Simulation summary

According to DFT (r2SCAN), InGeP in P63mc (-3% biaxial strain in the (11-20) plane) has a DOS within ~0.2 eV of E_F of 0.354 states/eV per atom.
At the r2SCAN+SOC level, Al1 O3 Ru1 in Pm3̄m, No. 221 (remark: doubtful) shows a DOS within ~0.2 eV of E_F of 0.720 states/eV per atom.
At the DFT-PBEsol level, Zr2FeIr in P4/mmm shows a DOS within ~0.2 eV of E_F of 0.616 states/eV per atom, a mean Fermi speed of 5.337 10⁵ m/s, a degree of spin polarisation around E_F of 32.78 %, an isotropic shear modulus μ (Hill approximation) of 56.47 GPa, a VRH Young's modulus of 153.7 GPa and an elastic constant C11 of 251.1 GPa.
At the DFT-PBEsol level, Ag2 N2 Ti1 in P3̄m1, No. 164 shows a DOS within ~0.2 eV of E_F of 0.243 states/eV per atom, an isotropic shear modulus μ (Hill approximation) of 46.74 GPa, a VRH Young's modulus of 128.3 GPa, an elastic constant C11 of 298.1 GPa, an elastic constant C12 of 116.5 GPa and an elastic constant C13 of 115.5 GPa.
According to PBEsol+SOC, Se3 V2 in R3̄, No. 148 (remark: doubtful: the run may have ended in a false, metastable or unconverged electronic or spin state) has a DOS within ~0.2 eV of E_F of 0.602 states/eV per atom and a maximum site-projected spin moment of 1.602 Bohr magnetons.
At the DFT-PBEsol level, Al1 Au1 W2 in I4/mmm, No. 139 shows a DOS within ~0.2 eV of E_F of 0.652 states/eV per atom and a mean Fermi speed of 4.259 10⁵ m/s.
At the DFT (LDA) level, Fe1 Hf2 Si2 in Immm, No. 71 shows a DOS within ~0.2 eV of E_F of 0.618 states/eV per atom.
According to EV93, anti-ThCr2Si2-type Dy₂BiO₂ (2.5 GPa) (remark: doubtful: the run may have ended in a false, metastable or unconverged electronic or spin state) has a DOS within ~0.2 eV of E_F of 2.195 states/eV per atom and a degree of spin polarisation around E_F of -94.74 %.
At the DFT-PBEsol level, A15 V₃Sn in Pm3̄n, No. 223 (-2.4% strain applied along the [111] axis) shows a DOS within ~0.2 eV of E_F of 1.498 states/eV per atom, an elastic strain energy of 0.050 meV atom⁻¹ and a uniaxial stress (tension positive) of -0.876 GPa.
According to DFT-PBEsol, ordered Ge₀.₅Si₃.₅C in R3m, No. 160 (under biaxial strain of -1% in the (112̄0) plane) has a DOS within ~0.2 eV of E_F of 0.108 states/eV per atom, an elastic strain energy of 2.423 meV atom⁻¹ and an average of the two in-plane principal stresses (tension taken as positive) of -2.422 GPa.
According to DFT (r2SCAN), ε-titanium monoxide has a DOS within ~0.2 eV of E_F of 0.109 states/eV per atom.
According to r2SCAN+SOC, B2 Ge1 Hf4 Zn1 in P6̄m2, No. 187 has a DOS within ~0.2 eV of E_F of 0.542 states/eV per atom.